Calculations on Au(B) in NbB2 in P6/mmm with r²SCAN yield a Bader charge of Au of -1.46 e, a magnetic moment of Au of 0 μB, a relaxation volume of 17.3 Å³, a shortest Au-B distance of 2.04 Å and a shortest Au-Nb distance of 2.63 Å.
With r²SCAN, we obtain for Au(i) diffusion in IrSi in Pnma (axes b < a < c) a Bader charge of Au (in the lowest state) of -0.43 e, a magnetic moment of Au (in the lowest state) of 0 μB, a relaxation volume (in the lowest state) of 23.2 Å³, a shortest Au-Si distance (in the lowest state) of 2.50 Å and a shortest Au-Ir distance (in the lowest state) of 2.77 Å.
Calculations on a surface Au atom (bonded to 9 Au, and to Ti of the adsorbate; level with the adsorbate-free surface's top heavy atom; one of 3 alike) beside the adsorbed product of the step TiCl4 → TiCl3* + Cl* on bare Au(111) (coverage 0.86 per nm²) with r²SCAN on r²SCAN+rVV10 geometries (remark: the real surface's full reconstruction is left out; the product may have lower forms) yield a Bader charge of Au (ground state) of -0.14 e, a Bader charge of Au (with the core hole, counting its charge) of 0.17 e and a range of the initial-state Au 4f7/2 shifts over the like atoms (highest less lowest) of 0.17 eV.
Calculations on Au_i in amorphous WSi2 (relaxed from the largest voids, mean over sites) with r²SCAN (remark: a learned potential made the glass) yield a Bader charge of Au (at the easiest hop's saddle) of -1.01 e, a Bader volume of Au (at the easiest hop's saddle) of 20.5 Å³, a magnetic moment of Au (at the easiest hop's saddle) of 0 μB and a distance from Au to its nearest atom (at the easiest hop's saddle) of 2.39 Å.
Calculations on Au(i) diffusion in Ti2CN in I41/amd (an ordered alloy) with r²SCAN yield a Bader charge of Au (in the lowest state) of -0.87 e, a magnetic moment of Au (in the lowest state) of 0 μB, a relaxation volume (in the lowest state) of 27.1 Å³, a shortest Au-C distance (in the lowest state) of 2.31 Å, a shortest Au-Ti distance (in the lowest state) of 2.40 Å and a shortest Au-N distance (in the lowest state) of 2.99 Å.
With r²SCAN, we obtain for Au(C) in Ti2AlC in P63/mmc a Bader charge of Au of -2.42 e, a magnetic moment of Au of 0 μB, a relaxation volume of 23.1 Å³, a shortest Au-Ti distance of 2.32 Å and a shortest Au-Al distance of 2.70 Å.
Calculations on Au(i) in IrO2 in P42/mnm with r²SCAN yield a Bader charge of Au of 0.66 e, a magnetic moment of Au of 0 μB, a relaxation volume of 14.9 Å³, a shortest Au-O distance of 2.00 Å and a shortest Au-Ir distance of 2.46 Å.
Calculations on Au diffusing by the vacancy mechanism in NbN in P-6m2 (on N's site, paired with a vacancy of N) with r²SCAN yield a Bader charge of Au (at the transition state) of -0.87 e, a magnetic moment of Au (at the transition state) of 0 μB, a relaxation volume (at the transition state) of 20.3 Å³, a shortest Au-N distance (at the transition state) of 2.15 Å and a shortest Au-Nb distance (at the transition state) of 2.39 Å.